DFT results

formula & space group & case & functional & remark & result \\
\hline
Ca$_2$IKO$_6$ & No. 146 & strontium dopant on a potassium site, 1 in 4 & DFT (PBEsol) & doubtful & net magnetic moment of the simulation cell (spin only) 0.387 μ_B; maximum site-projected spin moment 0.018 μ_B \\
Cu$_3$O$_4$Ti & No. 8 & nickel dopant on a copper site (3-fold site), 1 in 9 & HSE06 hybrid DFT & - & net magnetic moment of the simulation cell (spin only) 2 μ_B; maximum site-projected spin moment 1.943 μ_B \\
Co$_8$HfMg$_3$ & No. 156 & neutral vacant magnesium site (next to 12 Co and 4 Mg), 36-atom cell & r2SCAN+rVV10 & doubtful & net magnetic moment of the simulation cell (spin only) 36.14 μ_B \\
F$_5$MnMo & No. 15 & neutral vacant fluorine site (site 2 of 3), 28-atom cell & MGGAC & - & net magnetic moment of the simulation cell (spin only) 7.029 μ_B; maximum site-projected spin moment 4.632 μ_B \\
ordered InSe$_{0.5}$S$_{0.5}$ & - & neutral vacant indium site (next to 1 In, 2 S and 1 Se) in a sheet, 32-atom cell & EV93 & - & net magnetic moment of the simulation cell (spin only) 1 μ_B; maximum site-projected spin moment 0.095 μ_B \\
CdHgMg$_2$Te$_4$ & No. 82 & bismuth dopant on a tellurium site, 1 in 16 & DFT (PBEsol) & doubtful & net magnetic moment of the simulation cell (spin only) 1 μ_B; maximum site-projected spin moment 0.244 μ_B \\
keatite (silicon dioxide) & No. 96 & aluminum dopant on a silicon site (site 1 of 2), 1 in 12 & revTPSS & - & net magnetic moment of the simulation cell (spin only) 1 μ_B; maximum site-projected spin moment 0.141 μ_B \\
O$_7$SrV$_3$ & No. 59 & chlorine dopant on an oxygen site (2-fold site), 3.57% Cl & r2SCAN+rVV10 & doubtful: it relaxed to a cell whose proportions differ from the given one's by over 8% & net magnetic moment of the simulation cell (spin only) 13 μ_B; maximum site-projected spin moment 1.602 μ_B \\